## Hf(NMe2)4 adsorbed on hydroxylated monoclinic HfO2(-111), with 2.3 terminal OH, 2.3 bridging OH and 2.3 H2O per nm², coverage 0.76 per nm², reacted: split into HfC6H19N3 (with H from the surface, on Hf and O) and C2H7N (with H from the surface, unbound), 1 Hf-N bond opened
r²SCAN+rVV10 results
remark: not checked against measurements; other products may be lower
energy of reactive adsorption from the gas phase, negative for exothermic adsorption: -4.08 eV